Computed values

We ran PBEsol on ScInGa$_{2}$O$_{6}$ (10$\bar{1}$0) (P$\bar{3}$m1, trigonal) (11.5-Å-thick slab) and found that its mean distance to the nearest neighbour is 1.962 Å, its distance between the film's outermost nuclei is 10.91 Å and its shortest distance between two atoms is 1.815 Å.
When a film, in (10$\bar{1}$0) orientation, of indium arsenide (InAs) (thickness ~8 Å, N replacing the outermost As atoms) is calculated with PBE, the mean distance to the nearest neighbour is 2.367 Å, the height between the outermost atoms is 3.391 Å and the distance from a replaced site to the nearest atom of the rest of the film is 2.257 Å.